DFT results

Ca2MgCu3As4 in P-4m2, Ni substituting for Cu (4-fold site), 1 in 12; SevenNet-l3i5 (machine-learned potential); substitution energy -0.06 eV
S$_{6}$SnTiZr, antimony incorporated on the sulfur sublattice (SbS) (site 1 of 2) in a sheet, 1 of 24 replaced; HSE06 (remark: doubtful: it includes the strain energy of another functional's geometry); substitution energy 2.08 eV
δ-NW in #187, magnesium incorporated on the tungsten sublattice (MgW), 1 of 18 replaced; SCAN (remark: doubtful: it includes the strain energy of another functional's geometry); substitution energy -3.58 eV
AlPd$_{5}$Sc$_{2}$ in #55, cadmium incorporated on the palladium sublattice (CdPd) (next to 2 Al, 7 Pd and 4 Sc), 1 of 20 replaced; HSE06 (remark: doubtful: it includes the strain energy of another functional's geometry); substitution energy 2.32 eV